## In5GaAs3Sb3 (P3m1, no. 156)
HSE12 results
theoretical energy band gap: 0.00 eV

## Ba2SrI6 (P-62m, no. 189), -0.8% uniaxial strain along [11-20]
vdW-DF-cx results
theoretical energy band gap: 2.97 eV

## Y2S2Te (I4/mmm, no. 139), on the lattice of Pr2S2Te
HSE06 hybrid DFT results
theoretical energy band gap: 1.44 eV

## Co5PtCu (I4mm, no. 107), +1.5% shear strain between [110] and [001]
HSE12 results
theoretical energy band gap: 0.00 eV